Computed values

| compound | case | theory | remark | log₁₀[k∞(100 °C)/(cm³ molec⁻¹ s⁻¹)] | log₁₀[k∞(200 °C)/(cm³ molec⁻¹ s⁻¹)] | log₁₀[k∞(300 °C)/(cm³ molec⁻¹ s⁻¹)] | log₁₀[k∞(400 °C)/(cm³ molec⁻¹ s⁻¹)] |
|---|---|---|---|---|---|---|---|
| gas-phase ligand exchange Rh(hfac)(CO)2 + SiH(CH3)3 → RhH(CO)2 + Si(CH3)3(OC(CF3)(CHC(CF3)(O))) | hfac: hexafluoroacetylacetonate | transition-state theory with Eckart tunneling on r²SCAN-D4//ωB97X-D3(BJ) | not checked against measurements | -29.5 | -26.5 | -24.5 | -23.2 |